| Compound | Space group | Method | Remark | Highest-frequency Γ mode without LO–TO splitting [1/cm] |
|---|---|---|---|---|
| Al1 Ga2 In2 Sb5 | R3m | MACE-MPA-0 (machine-learned potential) | without LO-TO splitting | 283 |